Calculated properties

We ran DD-PBE0 on HSE06 geometries on La on Al's site in α-Al2O3 (space group R-3c) (charge +1, spin 1/2, about C1 symmetry, nucleus: Al with 6 O at 1.84 to 1.98 Å, 1.88 Å from the atom with the most spin) (remark: the isotropic part lacks core polarization) and found that its isotropic ²⁷Al hyperfine coupling a is -11.8 MHz and its axial ²⁷Al hyperfine coupling b (A∥ = a + 2b) is 0.75 MHz. When an isolated neutral C–I atom pair (lowest electronic state found, relative to the separate atoms) is calculated with scalar-relativistic PBE0 (remark: not checked against measurements; the basis may hold a barely bound electron too tightly), the interaction energy (0.15 Å apart) is 10401.9 eV.